DFT results

When the gas-phase ligand exchange Ru(acac)2(CO)2 + SiH(CH3)3 → RuH(acac)(CO)2 + Si(CH3)3(OC(CH3)(CHC(CH3)(O))) (acac: acetylacetonate) is calculated with r²SCAN-D4//ωB97X-D3(BJ) (remark: not checked against measurements), the enthalpy of reaction at 298 K is 20.4 kJ mol⁻¹. When a neutral Pb atom on Ge's site in clean Ge(001)-2×1 (1.28 nm² cell) is calculated with r²SCAN+rVV10 (remark: this method missed its lab check; includes a rearrangement of the surface), the E_seg(9→3), site below a dimer row, negative = favourable is -0.26 eV and the segregation energy from the ninth to the fourth atomic layer (under a dimer row), negative if favourable is -0.01 eV. We ran PBEsol ΔSCF on r²SCAN+rVV10 geometries on a C atom (bonded to 2 H, O and C; one of 4 alike) of intact adsorbed Hf(OEt)4 on bare Ru(0001) (coverage 0.63 per nm²) (remark: its lab check passed, but had no case like this) and found that its C 1s binding energy (referenced to the Fermi level, calibrated to one measured line) is 285.74 eV. When an ordered monolayer of the alkene C14H12 (Ge-H* + R-CH=CH2 → Ge-CH2CH2R*, R = biphenyl-4-yl) on (100)-oriented germanium (2x1 reconstruction, each dimer atom passivated by one hydrogen atom) (3.13 molecules per nm², 2 per cell) is calculated with rev-vdW-DF2 (remark: not checked against measurements), the ΔE_rxn per molecule (vs uncoated surface + gas, negative if favourable) is -1.79 eV and the grafting energy per unit area from the vapour onto the ungrafted surface (negative = favourable) is -5.6 eV/nm². We ran HSE06 on r²SCAN geometries on sodium interstitial at the 90° Shockley partial in C (carbon) (space group Fd-3m, #227) (Burgers vector 1/6⟨112⟩, line along ⟨110⟩, glide plane (111), core structure: glide set, with the double-period reconstruction, one defect per 10.1 Å of line) (remark: not checked against measurements) and found that its lowest-formation-energy charge state in the dislocation core, E_F at midgap is 0.00 e, its stable q (bulk site, E_F − E_V = E_g/2) is 1 e, its charge transition level ε(+1/0) at the dislocation core, relative to the bulk VBM is 2.48 eV, its charge transition level ε(0/-1) at the dislocation core, relative to the bulk VBM is 3.79 eV, its charge transition level ε(-1/-2) at the dislocation core, relative to the bulk VBM is 4.33 eV and its ε(+1/0) − E_VBM in the bulk is 3.85 eV. We ran DFT (PBEsol) on the layered hexagonal polymorph of AlN (kept unbuckled) with beryllium on 18.8% of the metal sites and 6.25% of the nitrogen sites vacant for charge balance (stress-free, one quasi-random Al39Be9N45 cell) (remark: not checked against measurements) and found that its relative energy with respect to the wurtzite phase is 147.6 meV per formula unit. When the reactant complex of the gas-phase abstraction Rh(MeCp)(chd) + OH → Rh(cyclo[CH2CHCHCHCHCH])(MeCp) + H2O (doublet; chd: 1,3-cyclohexadiene) is calculated with PBE0-D3(BJ)//ωB97X-D3(BJ) (remark: not checked against measurements), the enthalpy minus the summed enthalpies of the isolated reactants, all at 298 K is -123.4 kJ mol⁻¹. When a C atom (in C2H5; bonded to 3 H and C) of the adsorbed product of the step ZnEt2 → ZnEt* + Et* on bare (100)-oriented copper surface (coverage 0.99 per nm²) is calculated with r²SCAN+rVV10 (remark: the product may have lower forms), the internuclear distance of the carbon-hydrogen bond is 1.10 angstrom, the d(C–C) is 1.52 angstrom and the z coordinate relative to the highest non-hydrogen atom of the slab without adsorbate is 2.6 angstrom. When a ferroelectric o-phase (Pca21) ZrO2 (001) layer between two grounded Rh (111) contacts (8 cation planes thick, fcc Rh strained to fit the film, abrupt single-domain model, polarization counted from cubic fluorite) is calculated with r²SCAN+rVV10 (remark: the same calculation in HSE06 missed its lab check), the p-type Schottky barrier with polarisation pointing towards the interface is 1.81 eV. We ran r²SCAN+rVV10 on the reaction Si-O + HBr → Si-Br + H-O of one molecule with one Si-O bond in a-SiO2 (normal density, bond-switching model) (at one 1.61 Å bond picked as typical, with the attacked Si bonded to 4 O, and the leaving O to 2 Si at an angle of 146° to the bond) (remark: barely checked against measurements; the glass is a bond-switching model; probably about 0.2 eV too low, to judge by coupled cluster on molecules; the attacked bond doesn't fully break) and found that its transition-state energy relative to the gas-phase molecule and pristine glass is 2.09 eV and its activation energy relative to the molecule's lowest-energy state next to the bond is 1.00 eV. We ran r2SCAN meta-GGA on an O atom (bonded to 2 Ga and 1 Zn; 3.06 Å from the defect) at an O vacancy holding one H (charge +1; as H on metal; the missing O was bonded to 2 Ga and 1 Zn; nearest metals Zn at 1.7 Å, Ga at 1.8 Å, Ga at 3.1 Å, Ga at 3.3 Å and Ga at 3.3 Å) in amorphous GaZnO_x (Ga/Zn = 2/1) (remark: such values missed their lab check; a learned potential made the glass) and found that its ¹⁷O quadrupole coupling constant (C_Q) is -4.49 MHz and its quadrupole asymmetry parameter η is 0.84. When an F atom (bonded to Ti, and to Hf of the surface) of intact adsorbed TiF4 on amorphous HfO2 with 6.7 OH per nm² (coverage 0.84 per nm²) is calculated with HSE06 ΔSCF on r²SCAN+rVV10 geometries (remark: its lab check passed, but had no case like this; one small patch, and a learned potential made the glass; partly dissociated, with a bond stretched by over 18%; a bond of the surface opens), the F 1s binding energy (referenced to the vacuum level of the adsorbate-free surface, calibrated to one measured line) is 689.78 eV.